Task: estimate the rev-vdW-DF2//r2SCAN+rVV10 result for hydroxylated α-Al<sub>2</sub>O<sub>3</sub>(0001) with 5.1 terminal OH and 5.1 bridging OH per nm², with CF<sub>2</sub> adsorbed (coverage 0.73 per nm², reacted: CHF2 (with H from the surface, on O)) (remark: not checked against measurements; other products may be lower).
Answer: reactive adsorption energy from the gas (negative if exothermic) -3.02 eV

Q: What does r2SCAN+rVV10 give for Sn(NMe2)4 adsorbed on fluorinated anatase TiO2(101), with 5.2 terminal F and 5.2 bridging F per nm² (coverage 0.86 per nm², reacted: its Sn on 2 F, rearranged, and in the adsorbate 1 Sn-N bond opened and 1 N-N bond formed) (remark: not checked against measurements; electrons probably enter the slab's conduction band, so it's sensitive to the cell and method; other products may be lower)?
A: The reactive adsorption energy from the gas (negative if exothermic) is -1.36 eV.

Task: estimate the HSE06-D3//r2SCAN+rVV10 result for SiH<sub>2</sub>I<sub>2</sub> adsorbed at the bare (10-10) facet of GaN (coverage 1.01 per nm², reacted: split into SiH2I (on Ga and N) and I (on Ga), 1 I-Si bond opened) (remark: not checked against measurements; other products may be lower).
Answer: reactive adsorption energy from the gas (negative if exothermic) -4.01 eV

Q: What does rev-vdW-DF2 give for Zr(NMe2)4 adsorbed on bare TiN(111), ending in Ti (coverage 0.68 per nm², reacted: split into ZrC8H22N4 (on Ti) and 2 × H (on Ti), 2 C-H bonds opened) (remark: the same calculation in r2SCAN+rVV10 missed its lab check; other products may be lower)?
A: The reactive adsorption energy from the gas (negative if exothermic) is -7.90 eV.